Computed values

formula	symmetry	theory	static dielectric constant κ
TaCaF$_7$	P2$_1$/m, monoclinic	r2SCAN	10.1